1. Al_W substitutional defect at the coincidence-site interface of tetragonal-phase WSi2(110) and N-terminated TiN(111), one solute atom per 0.71 nm², matched at 4:9 surface cells, rotated by 0.2°, TiN strained by 1.2% and 0.4%: DFT-r2SCAN (remark: not checked against measurements; an idealized interface, with no sites tried inside the TiN; the fracture surfaces are metastable) E_seg,FS (substitutional site in bulk WSi2, solute on the WSi2 fracture surface, negative if favourable) -4.75 eV